Calculated properties

[SevenNet-0 (machine-learned potential)] K2SbO3F (I4mm): lowest ω_opt(Γ) (< 0 if imaginary) = 125.4 cm⁻¹
[DFT (PBEsol)] V2MoMn (F-43m): elastic stiffness coefficient c44 = 74.46 GPa, Poisson's ratio (Hill) = 0.325, v_L (polycrystal) = 6.793 km/s, polycrystalline transverse sound velocity = 3.459 km/s, θ_D from the mean sound velocity = 494.0 K
[MVS] GaSrB2O6 (R-3), -0.5% isotropic strain within the (0001) plane: theoretical band gap = 0.00 eV
[DFT (PBEsol)] PdPtRuW (Pmmm): electronic density of states near the Fermi level (within about 0.2 eV) = 0.906 states/eV per atom, average Fermi velocity = 3.168 10⁵ m/s, G_H = 143.6 GPa, Hill-averaged Young's modulus = 372.2 GPa, Poisson's ratio (Hill) = 0.296, v_L (polycrystal) = 5.432 km/s
[PBEsol+DMFT] FeVP (P63/mmc): max. long-lived d moment (PM state) = 0.294 μ_B, maximum short-time (τ = 0) d-shell moment = 1.817 μ_B, m*/m_band = 1.379
[r2SCAN meta-GGA] MoZr5 (C2/m), under biaxial strain of +2.4% in the (001) plane, other dimensions fixed: electronic density of states near the Fermi level (within about 0.2 eV) = 1.278 states/eV per atom, energy relative to the unstrained structure = 17.76 meV atom⁻¹, mean in-plane stress (negative in compression) = 5.093 GPa
[rVV10] BiTeS2 (C2) (remark: doubtful): m_e* = 0.34 m_e
[HSE06 hybrid DFT] SiC (P3m1), uniaxial strain ∥ [11-20]: -1.5%: theoretical minimum direct energy gap = 3.784 eV, energy relative to the unstrained structure = 3.696 meV atom⁻¹, uniaxial normal stress (compression negative) = -7.754 GPa; vs expt.: unstrained SiC (3C, F-43m): smallest direct gap 6.0 eV (298 K)
[HSE06@PBE] LiKSe (P4/nmm): theoretical minimum direct energy gap = 3.617 eV
[r2SCAN meta-GGA] Ca4PCl5 (C2/m), +1% uniaxial strain along [100]: lowest ω_opt(Γ) (< 0 if imaginary) = 59.42 cm⁻¹, direction-averaged optical dielectric constant = 3.297, polarization-averaged long-wavelength refractive index = 1.816
[r2SCAN meta-GGA] In2CdZnLi2Se6 (P1): hole conductivity effective mass (directional harmonic mean) = 0.482 m_e, maximum zone-centre vibrational frequency of the computational cell = 384.2 cm⁻¹, mixing enthalpy with respect to Cm LiCdInSe3 and Cm LiZnInSe3 = 1.455 meV atom⁻¹
[DFT (PBEsol)] Al2PtNi (Fm-3m): K_0 = 187 GPa